Simulation summary

At the HSE06 hybrid DFT level, Co on a lattice site in diamond (C) (charge -1, spin 1, about C3v symmetry, nucleus: Co with 4 C at 1.76 Å, part of the defect and with the most spin) (remark: not checked against measurements) shows an e²Qq/h (⁵⁹Co) of 201 MHz and a quadrupolar asymmetry parameter η$_{Q}$ of 0.00. At the DD-PBE0 on HSE06 geometries level, Co incorporated on the Ti sublattice in anatase (TiO$_{2}$) (charge +2, spin 3/2, about C1 symmetry, nucleus: Co with 6 O at 1.76 to 1.93 Å, part of the defect and with the most spin) (remark: not checked against measurements; a lower, rearranged state exists) shows an e²Qq/h (⁵⁹Co) of -87.2 MHz. According to HSE06 hybrid DFT, Co on Ga's site in wurtzite GaN (P63mc) (charge +1, spin 5/2, about C3v symmetry, nucleus: Co with 4 N at 1.90 to 1.91 Å, part of the defect and with the most spin) (remark: not checked against measurements) has an e²Qq/h (⁵⁹Co) of 4.92 MHz and a quadrupolar asymmetry parameter η$_{Q}$ of 0.00. At the HSE06 hybrid DFT level, Co on Zr's site in monoclinic ZrO2 (P21/c) (charge +1, spin 2, about C1 symmetry, nucleus: Co with 6 O at 1.73 to 2.19 Å, part of the defect and with the most spin) (remark: not checked against measurements; a lower, rearranged state exists; the ground state is unsure) shows an e²Qq/h (⁵⁹Co) of 144 MHz and a quadrupolar asymmetry parameter η$_{Q}$ of 0.53.